| crystal | space group | system | functional | remark | result |
|---|---|---|---|---|---|
| SrAl12 | I4/mmm | neutral Sr vacancy, 52-atom cell | HSE06 | - | density of states within about 0.4 eV of the Fermi level 0.358 states/eV per atom |
| tetragonal K2InGaTe4 | I-4, no. 82 | - | r²SCAN | - | mean electron mass 0.31 m_e |
| tetragonal BaRuRhP2 | I-4m2, no. 119 | neutral Ru vacancy (V(Ru)), 25 atoms/cell | SOGGA | - | density of states within about 0.4 eV of the Fermi level 0.444 states/eV per atom |
| monoclinic ordered Ir2Si0.75Ge0.25 | Pm, no. 6 | - | r²SCAN+SOC | - | density of states within about 0.4 eV of the Fermi level 0.476 states/eV per atom |
| monoclinic WSb2S | C2/m, no. 12 | (010) face, 6.4 Å slab | PBEsol | - | work function 4.25 eV |
| Ag2GeS2Te | Imm2 | (100) surface, 8.3 Å film | r²SCAN | - | surface energy 0.28 J/m2 |
| monoclinic ordered Ge3.5Si3.5C | Cm, no. 8 | neutral H at an interstitial site (H(i)), 32 atoms/cell | r²SCAN | doubtful: the moment doesn't fit the electron count, so bands are partly filled on this k-mesh | net spin moment of the cell 0.575 μB; largest spin moment on one atom 0.115 μB |
| orthorhombic Pd8GaGe2 | Immm, no. 71 | - | r²SCAN | - | lattice constant a 4.013 Å; lattice constant b 7.069 Å; lattice constant c 11.66 Å; density 10.70 g/cm³; mean distance to the nearest neighbour 2.559 Å; shortest distance between two atoms 2.549 Å |
| Cd6Te4SSe | Cm | - | PBEsol | - | hole mass (harmonic mean over directions) 0.165 m_e; energy of mixing from Cd6S5Se and Cd6Te5Se in the Cm structure 10.81 meV/atom |
| orthorhombic ScRhSi3 | Cmmm, no. 65 | Pt incorporated on the Rh sublattice (Pt(Rh)), 25% Pt doping | BLYP | - | density of states within about 0.4 eV of the Fermi level 0.388 states/eV per atom |
| tetragonal Mg2HgZnS4 | I-42m, no. 121 | - | r²SCAN | - | lattice constant a 5.691 Å; lattice constant c 11.15 Å |
| tetragonal SrIr2GaSn | P4/nmm, no. 129 | neutral Ir vacancy (V(Ir)) (4-fold site), 30 atoms/cell | HSE06 | - | density of states within about 0.4 eV of the Fermi level 0.399 states/eV per atom |
| BaCuBi | I41md | - | HISS | doubtful | computed smallest direct gap 0.526 eV |
| tetragonal HfTaMn2 | P4/mmm, no. 123 | (110) face, 4.3 Å slab | PBEsol+DMFT | - | largest lasting moment of a d shell in the paramagnet 1.184 μB; largest instantaneous moment of a d shell 2.267 μB; mass enhancement of the quasiparticles 2.071 |
| trigonal Cs2NaVI6 | P-3m1, no. 164 | - | optB88-vdW | - | density of states within about 0.4 eV of the Fermi level 0.423 states/eV per atom; spin polarisation near the Fermi level 95.63 %; largest spin moment on one atom 1.949 μB |
| Pt6Te7I | R3m | far pair | HISS | doubtful: it includes the strain energy of another functional's geometry | interaction energy of the pair (negative for attraction) -0.282 eV |